Crystal; Case; Functional; Remark; Result
five-coordinate site of α-AlF₃(011̄2); ligand transfer F* + AlCl(CH3)2 → Cl* + AlF(CH3)2, which hands Cl to a top Al atom (originally bonded to 5 F), 1.92 nm² cell; HSE06-D3(BJ)//r2SCAN+rVV10; not checked against measurements; most strongly bound state energy found, relative to the isolated reactants -2.67 eV
fluorinated wurtzite ZnO(101̄0) with 11.9 F/nm²; "ligand transfer F* + BCl3 → Cl* + BFCl2, which hands Cl to a top Zn atom (originally bonded to 4 F and 1 O; already with 1 Cl in place of as many F), 1.34 nm² cell"; r2SCAN+rVV10; "not checked against measurements; the surface is metastable, as it has a lower form"; "most strongly bound state energy found, relative to the isolated reactants -2.06 eV; ΔE_rxn from the most strongly bound state found to the separated products 1.02 eV"